compound; symmetry; case; method; remark; result; expt.
CoCuBi3; P63mc; on the lattice of CoCuSn3; LAK; -; density of states within about 0.2 eV of the Fermi level 0.547 states/eV per atom; -
B2 TiRu; Pm-3m; -1.5% uniaxial strain along [111], other dimensions held; HSE06; -; "density of states within about 0.2 eV of the Fermi level 0.156 states/eV per atom; mean Fermi velocity 9.062 10⁵ m/s; energy relative to the unstrained cell 4.703 meV/atom; uniaxial stress, positive in tension -6.260 GPa"; -
MnAl; Pm-3m; +1.6% biaxial strain in the (001) plane; PBEsol+SOC; -; "density of states within about 0.2 eV of the Fermi level 0.974 states/eV per atom; largest spin moment on one atom 1.841 μB; largest orbital moment on one atom, in size 0.034 μB"; unstrained MnAl (τ, P4/mmm): ordered moment 1.94 μB (for Mn)
Mn2Co3Ge; P-3m1; at 6 GPa; PBEsol; -; "density of states within about 0.2 eV of the Fermi level 0.332 states/eV per atom; spin polarisation near the Fermi level 99.66 %; shear modulus (Hill average) 115.5 GPa; Young's modulus (Hill average) 301.3 GPa; elastic constant C11 448.4 GPa; elastic constant C12 177.4 GPa"; -
Y2TaNbPb2; P-4m2; -; rev-vdW-DF2; -; density of states within about 0.2 eV of the Fermi level 0.981 states/eV per atom; -
RhPdNi2Ge2; P4mm; -0.75% uniaxial strain along [100]; r2SCAN; -; "density of states within about 0.2 eV of the Fermi level 0.379 states/eV per atom; energy relative to the unstrained cell 0.278 meV/atom; uniaxial stress, positive in tension -0.791 GPa"; -
VCoGe2; P4/nmm; +1% biaxial strain in the (001) plane; LDA; -; "density of states within about 0.2 eV of the Fermi level 0.754 states/eV per atom; energy relative to the unstrained cell 2.726 meV/atom; mean in-plane stress, positive in tension 3.313 GPa"; -
MnFe2PdCo2; P4mm; -; r²SCAN+rVV10; doubtful: it relaxed to a cell whose proportions differ from the given one's by over 8%; "density of states within about 0.2 eV of the Fermi level 0.480 states/eV per atom; spin polarisation near the Fermi level -41.31 %; largest spin moment on one atom 3.852 μB; orbital moment of the most magnetic element 0.011 μB"; -
AuIn2; Fm-3m; +1.5% biaxial strain in the (110) plane; PBEsol; -; "density of states within about 0.2 eV of the Fermi level 0.348 states/eV per atom; mean Fermi velocity 11.40 10⁵ m/s; energy relative to the unstrained cell 2.576 meV/atom; mean in-plane stress, positive in tension 1.429 GPa"; -
Ti2CoAl3; Cmmm; -; SOGGA11; -; "density of states within about 0.2 eV of the Fermi level 0.958 states/eV per atom; spin polarisation near the Fermi level -19.24 %; largest spin moment on one atom 0.886 μB"; -
YPt2Ge2; P4/nmm; at 12 GPa; rev-vdW-DF2; -; density of states within about 0.2 eV of the Fermi level 0.412 states/eV per atom; -
D03 Mn3Si; -; -0.5% biaxial strain in the (001) plane; LDA; -; "density of states within about 0.2 eV of the Fermi level 1.242 states/eV per atom; mean Fermi velocity 1.693 10⁵ m/s; spin polarisation near the Fermi level 50.14 %; largest spin moment on one atom 1.731 μB"; unstrained Mn3Si (Heusler type, Fm-3m): ordered moment 0.2 μB (for Mn, Mn II site, approximate)